DFT results

crystal & system & functional & remark & result \\
\hline
rocksalt-TiN(001)/fcc-Al(111) interface & lowest layer listed first, 10 and 12 surface cells matched, strain within 3%, close-packed rows parallel & GGA-PBEsol & the same calculation in r2SCAN missed its lab check; an idealized interface & work of adhesion between TiN (bottom) and Al (top) 1.21 J/m2 \\
C54 TiSi2(001) / one sheet of h-BN / C54 TiSi2(001) junction & listed from the bottom up, matched at 1:4:1 surface cells, strained by up to 2.8%, each crystal's close-packed rows turned from the last one's by 29° then 29°, with a the shortest axis and c the longest, taking the sheet's zigzag rows & vdW-DF-cx & the same calculation in r2SCAN missed its lab check; an idealized interface & work of adhesion (between the h-BN and the upper TiSi2) 0.70 J/m² \\
Ir(111)/W(110)/Ir(111) heterostructure (fcc/bcc/fcc, 2 atomic planes of W) & layers given from bottom to top, coincidence supercell of 15:14:15 surface cells, strain ≤ 1.8%, close-packed directions rotated by 11° then 11° from one crystal to the next, leads in twin orientation & RPBE & the same calculation in r2SCAN missed its lab check; an idealized interface & thermodynamic work of adhesion, W/upper Ir interface 4.72 J/m2 \\
the bcc Mo(110) / C40 VSi2(0001) junction & listed from the bottom up, matched at 10:4 surface cells, strained by up to 0.8%, each crystal's close-packed rows turned from the last one's by 4° & r²SCAN & this method missed its lab check; an idealized interface & W$_{ad}$ of the Mo/VSi$_{2}$ interface with Mo below 4.26 J/m2 \\
bcc Mo(110) / one sheet of graphene / bcc W(110) junction & listed from the bottom up, matched at 8:11:8 surface cells, strained by up to 2.3%, each crystal's close-packed rows turned from the last one's by 11° then 11°, taking the sheet's zigzag rows & vdW-DF-cx & the same calculation in r2SCAN missed its lab check; an idealized interface; a layer is distorted or partly rebuilt & work of adhesion (between the lower Mo and the graphene) 1.63 J/m²; work of adhesion (between the graphene and the upper W) 1.35 J/m² \\
face-centred cubic Cu(111) contact with a 2-atomic-layer rocksalt-structure TiN(001) interlayer & bottom layer first, near-coincidence cell with 5, 3 and 5 surface unit cells, strain no more than 2.3%, twist angles between neighbouring crystals' close-packed directions θ$_{1}$ = 14°, θ$_{2}$ = 14°, parallel lead orientations (no twin) & RPBE & the same calculation in r2SCAN missed its lab check; an idealized interface & W$_{ad}$ between the TiN and the upper Cu 0.89 J/m2 \\
hcp Ru(0001) electrode, then 3 atomic planes of rock-salt TiN in (111) orientation terminated by N, then another hcp Ru(0001) electrode & bottom/middle/top, surface cell ratio 9:7:9, ε$_{max}$ = 1.6%, in-plane rotation of close-packed rows between adjacent crystals 19° (lower interface), 19° (upper interface) & RPBE & the same calculation in r2SCAN missed its lab check; an idealized interface & W$_{ad}$ between the TiN and the upper Ru 1.71 J/m2 \\
coincidence interface of Rh(111) with N-terminated wurtzite AlN(000-1) & periodic interface cell with 4:3 surface cells, 30° between the lattices, AlN strain -0.1% × -0.1% & r2SCAN+rVV10 & the same calculation in r2SCAN missed its lab check; an idealized interface & work of adhesion, W$_{ad}$ 3.76 J/m2 \\
bcc Mo(110) / D019 Al3Y(0001) junction & stacking from bottom to top, 20:4 coincidence cell, strain ≤ 2.4%, close-packed rows rotated by 24° from one crystal to the next & RPBE & the same calculation in r2SCAN missed its lab check; an idealized interface & W$_{ad}$ of the Mo/Al$_{3}$Y interface with Mo below 2.80 J/m2 \\
Ir(111) under a methylated silica monolayer that faces it with 4 methyl groups per Si8O12 cell & a model of a low-k dielectric & r²SCAN & not checked against measurements; an idealized interface & work of adhesion, W$_{ad}$ 0.053 J/m2 \\
hcp Ru(0001) / 7 atomic planes of N-terminated rock-salt TiN(111) / fcc Rh(111) junction & bottom/middle/top, surface cell ratio 9:7:9, ε$_{max}$ = 1.4%, in-plane rotation of close-packed rows between adjacent crystals 19° (lower interface), 19° (upper interface) & GGA-PBEsol & the same calculation in r2SCAN missed its lab check; an idealized interface & work of adhesion (W$_{adh}$) of the TiN interlayer to the lower Ru 3.23 J/m2; W$_{ad}$ between the TiN and the upper Rh 2.55 J/m2 \\
fcc Ir(111) / 1 atomic plane of bcc Ta(110) / fcc Ir(111) junction & bottom layer first, near-coincidence cell with 6, 5 and 6 surface unit cells, strain no more than 0.9%, twist angles between neighbouring crystals' close-packed directions θ$_{1}$ = 19°, θ$_{2}$ = 19°, parallel lead orientations (no twin) & GGA-PBEsol & the same calculation in r2SCAN missed its lab check; an idealized interface & thermodynamic work of adhesion, Ta/upper Ir interface 6.13 J/m2 \\
Ru(0001)/Ir(111) interface (hcp/fcc) & stack given from the bottom up, maximum strain 0.3%, parallel close-packed rows & r²SCAN & this method missed its lab check; an idealized interface & interfacial work of adhesion, Ir overlayer on Ru 5.50 J/m2 \\
bcc Mo(110) / one sheet of 2H-MoS2 / bcc Mo(110) junction & listed from the bottom up, matched at 6:5:6 surface cells, strained by up to 1.5%, each crystal's close-packed rows turned from the last one's by 19° then 19°, taking the sheet's zigzag rows & rev-vdW-DF2 & the same calculation in r2SCAN missed its lab check; an idealized interface & work of adhesion (between the 2H-MoS2 and the upper Mo) 1.75 J/m² \\
fcc Rh(111) / 7 atomic planes of Ta-terminated WC-type TaN(0001) / fcc Rh(111) junction & layers given from bottom to top, coincidence supercell of 16:13:16 surface cells, strain ≤ 1%, close-packed directions rotated by 14° then 14° from one crystal to the next, leads in twin orientation & RPBE & the same calculation in r2SCAN missed its lab check; an idealized interface & W$_{ad}$ between the TaN and the upper Rh 4.97 J/m2 \\
bcc Mo(110) / Ti-terminated C49 TiSi2(010) junction & lowest layer listed first, 9 and 5 surface cells matched, strain within 1.5%, close-packed rows parallel & RPBE & the same calculation in r2SCAN missed its lab check; an idealized interface & W$_{ad}$ of the Mo/TiSi$_{2}$ interface with Mo below 3.40 J/m2 \\
(111)-oriented fcc Cu/fcc Rh bimetallic interface & stacking from bottom to top, 16:13 coincidence cell, strain ≤ 2.2%, close-packed rows rotated by 14° from one crystal to the next & RPBE & the same calculation in r2SCAN missed its lab check; an idealized interface & interfacial work of adhesion, Rh overlayer on Cu 2.56 J/m2 \\
L12 Al3Sc(111) / C54 TiSi2(001) junction & listed from the bottom up, matched at 3:4 surface cells, strained by up to 2.7%, close-packed rows parallel, with a the shortest axis and c the longest & r²SCAN & this method missed its lab check; an idealized interface & work of adhesion (WoA) at the bottom Al$_{3}$Sc/top TiSi$_{2}$ interface 2.52 J/m2 \\
coincidence interface of Al-terminated θ-CuAl2(001) with TiN(001) & periodic interface cell with 1:4 surface cells, 0° between the lattices, TiN strain 0.3% × 0.3% & RPBE & the same calculation in r2SCAN missed its lab check; an idealized interface & work of adhesion, W$_{ad}$ 1.25 J/m2; W$_{sep}$ for adhesive failure, both faces keeping their interfacial atoms 1.25 J/m2 \\
fcc Cu(111) / 1 atomic plane of hcp Ru(0001) / fcc Cu(111) junction & listed from the bottom up, coherent, strained by up to 6.5%, close-packed rows parallel, the two leads aligned & r²SCAN & this method missed its lab check; an idealized interface; it has moments that may be an artifact & thermodynamic work of adhesion, Ru/upper Cu interface 3.68 J/m2 \\
bcc W(110) / D022 Al3Ti(112) junction & lowest layer listed first, 12 and 3 surface cells matched, strain within 1.1%, close-packed rows parallel & r²SCAN & this method missed its lab check; an idealized interface; it has moments that may be an artifact & W$_{ad}$ of the W/Al$_{3}$Ti interface with W below 4.44 J/m2 \\
the fcc Cu(111) / Nb-terminated A15 Nb3Al(001) junction & listed from the bottom up, matched at 15:3 surface cells, strained by up to 1.7%, each crystal's close-packed rows turned from the last one's by 16° & GGA-PBEsol & the same calculation in r2SCAN missed its lab check; an idealized interface & W$_{ad}$ of the Cu/Nb$_{3}$Al interface with Cu below 3.55 J/m2 \\
the Rh2Si-terminated MnP-type RhSi(101) / 4 atomic planes of hcp Ru(0001) / Rh2Si-terminated MnP-type RhSi(101) junction & listed from the bottom up, matched at 3:12:3 surface cells, strained by up to 2.8%, close-packed rows parallel, the two leads twinned & GGA-PBEsol & the same calculation in r2SCAN missed its lab check; an idealized interface & ideal work of adhesion between the ruthenium layer and the RhSi above it 4.00 J/m2 \\